DFT results

wurtzite gallium nitride (space group P6_3mc), O(N)–Mn(Ga) center, charge 0, spin 5/2, about Cs symmetry, nucleus: Mn with 3 N at 2.05 Å and 1 O at 2.16 Å, part of the defect and with the most spin | r²SCAN on HSE06 geometries (remark: not checked against measurements) | e²Qq/h (⁵⁵Mn) 54.5 MHz